clean (0001) facet of Ru, reaction Hf(NMe2)4 → C8H23HfN4* + H* (by C-H scission; Hf(NMe2)4 = tetrakis(dimethylamido)hafnium) at a full inhibitor layer of methoxytrimethylsilane (bound by SiMe3(OMe) → SiC4H11O* + ½ H2; 2.5 per nm²), less one molecule per cell,, surface cell area 1.57 nm² / optB88-vdW//r2SCAN+rVV10 (remark: not checked against measurements; a higher saddle may lie on the way; an unconfirmed saddle; the inhibitors move aside, over an unknown barrier) / TS energy relative to separated reactants -0.69 eV / activation barrier from the adsorbed state 0.44 eV / ETS(inhibited) − ETS(uninhibited), each at its best site 2.04 eV
amorphous InGaZnO4 of low density (5.53 g/cm³), O atom (bonded to 2 In and 1 Ga; 3.70 Å from the defect) at an O vacancy (charge 0; the missing O was bonded to 2 In and 1 Ga; nearest metals In at 1.9 Å, In at 2.0 Å, Ga at 2.9 Å, Zn at 3.9 Å and Zn at 4.0 Å) / LAK on r2SCAN geometries (remark: such values missed their lab check; a learned potential made the glass) / oxygen-17 quadrupolar coupling C_Q 4.71 MHz
OH-terminated α-cristobalite SiO2(101) bearing 4.9 single Si–OH groups per square nanometer, Si atom (in a molecule with no bond to the surface; bonded to 2 H and 2 N) of intact adsorbed SiH2(NHtBu)2, areal coverage of 0.61 per square nanometer / HSE06 ΔSCF on r2SCAN+rVV10 geometries (remark: its lab check passed, but had no case like this) / silicon 2p3/2 ionisation energy referred to the adsorbate-free surface's vacuum level after calibration against a single measured line 106.90 eV / Si 2p3/2 chemical shift referenced to the substrate's own Si 2p3/2 line -1.79 eV
surface obtained from bare a-HfO2 by exchanging 2.5 O per nm² for 2 Br apiece, removal of one surface atom as HfBr4(g), 1.20 nm² supercell / rev-vdW-DF2//r2SCAN+rVV10 (remark: not checked against measurements; a rebuilt layer, which a real surface needn't reach; an upper bound; one patch of a glass that a learned potential made) / removal energy of the most easily removed site found, with surface species providing any ligands 5.43 eV